DFT results

HSE06 ΔSCF gives a Si atom (bonded to 2 O at 1.61 to 1.62 Å, 1 N at 1.70 Å and 1 Si at 2.33 Å; bonded to the added N; 1.3 Å into the amorphous SiO2 from the interface) at a Si dangling bond (backed by two O and one Si) with added NH2 (charge 0; 1.7 Å into the amorphous SiO2 from the interface) in a stack of SiO$_{2}$ on (110) silicon (remark: atoms' shifts narrowly missed their lab check; one small model of the interface; the frozen core made Si's shifts 12% too large in test molecules; includes this model's interface dipole) a Si 2p core-level binding-energy shift ΔE$_{B}$ from the average peak position inside the pristine silicon of 2.02 eV.
PBEsol ΔSCF on HSE06 geometries predicts that a Si atom (bonded to 3 Si at 2.37 to 2.43 Å; 3.6 Å from the defect's centre; 9.3 Å into the Si from the other interface) at a Si vacancy (charge -2; 9.3 Å into the Si from the interface) in a stack of Si$_{3}$N$_{4}$ on (001) silicon (remark: atoms' shifts narrowly missed their lab check; one small model of the interface; the frozen core made Si's shifts 12% too large in test molecules; not converged with the cell's size) has a change in the same atom's Si 2p binding energy on introducing the defect of -0.93 eV and an initial-state Si 2p binding energy shift relative to the same atom in the defect-free structure of -0.72 eV.